## tetragonal MgHgSn2P4 (I-4, tetragonal), +1.6% strain applied along the [001] axis
r2SCAN meta-GGA results
mean atomic volume: 25.3 Å^3/atom

## trigonal Ta2CO (P-3m1, trigonal)
HSE06 hybrid DFT results
near-Fermi-level density of states (DOS, window half-width ≈ 0.2 eV): 0.305 states/eV per atom

## hexagonal LaPd3Au2 (P6/mmm, hexagonal)
HISS results
near-Fermi-level density of states (DOS, window half-width ≈ 0.2 eV): 0.223 states/eV per atom

## triclinic Ta8ZrNb (P-1, triclinic)
HSE06 hybrid DFT results
theoretical energy band gap: 0.00 eV